Task: estimate the r²SCAN result for the hexagonal BaAuSn (11-20) surface (space group P63/mmc) (4.7 Å thick film).
Answer: surface energy 0.7 J m⁻²

Q: What does HISS+SOC give for the trigonal Cs2SiH6 (11-20) surface (space group P-3m1) (11.5 Å thick film) (remark: doubtful: it includes the strain energy of another functional's geometry)?
A: The surface energy is 0.3 J m⁻².

Q: What does HSE give for the (11-20) surface of CaAu2Al (space group R-3m) (8.9 Å film) (remark: doubtful: it includes the strain energy of another functional's geometry)?
A: The surface energy is 1.0 J m⁻².

Task: estimate the r²SCAN result for the tetragonal Hf5In (110) surface (space group P4/mmm) (8.8 Å thick film).
Answer: surface energy 1.7 J m⁻²

Q: What does r2SCAN+SOC give for the tetragonal RhAuIn4 (101) surface (space group P4/mmm) (14.8 Å thick film) (remark: doubtful: it includes the strain energy of another functional's geometry)?
A: The surface energy is 0.8 J m⁻².

Task: estimate the r2SCAN+SOC result for the tetragonal ordered Ba2.5Ca0.5Mg2 (101) surface (space group P4/mmm) (12.6 Å thick film) (remark: doubtful: it includes the strain energy of another functional's geometry).
Answer: surface energy 0.5 J m⁻²

Task: estimate the HSEsol+SOC result for the hexagonal In2Se (0001) surface (space group P63/mmc) (16.9 Å thick film) (remark: doubtful: it includes the strain energy of another functional's geometry).
Answer: surface energy 0.3 J m⁻²

Task: estimate the WC result for the rhombohedral ordered SrMg0.5Zn0.5 (11-20) surface (space group R3m) (4.7 Å thick film) (remark: doubtful: it includes the strain energy of another functional's geometry).
Answer: surface energy 0.6 J m⁻²